We ran PBEsol on trigonal PtNiBa2O6 (#156) and found that its E_f is -1.72 eV per atom. When orthorhombic NpAg3O4 (#69) is calculated with PBEsol, the E_f is -1.16 eV per atom.